DFT results

reaction Mo(N(CH3)2)4* → Mo(CH3NCH2)(N(CH3)2)3* + H* on Mo(321) precovered with 3.0 N(CH3)2 per nm², 1.67 nm² of surface per periodic cell by harmonic transition-state theory on RPBE//rev-vdW-DF2 (remark: may be too fast, as any rise to the separated fragments isn't counted) -> log10 of the probability of reaction per impinging gas molecule at 300 °C, provided the layer does not block it -40.9